Calculated properties

When a carbon substitutional on phosphorus (next to 6 Al) in ScAl2P3 (space group P-6m2) (1 out of 12) is calculated with SevenNet-l3i5 (machine-learned potential), the substitutional energy is 2.6 eV. We ran DFT-r2SCAN on SnPtS3Se (space group Ima2) and found that its calculated width of the largest electronic gap close to E_F is 0.681 eV and its calculated ε(lowest unoccupied) − ε(highest occupied) is 0.681 eV. When β-Si3N4 (space group P63/m) is calculated with DFT-HSE06, the calculated width of the largest electronic gap close to E_F is 5.799 eV and the calculated ε(lowest unoccupied) − ε(highest occupied) is 5.799 eV. Measurements on Si3N4 (amorphous) find a band gap of 5.0 eV (approximate value). We ran DFT-r2SCAN on TaVO5 (space group Pmn2_1) and found that its calculated minimum direct band gap is 2.200 eV.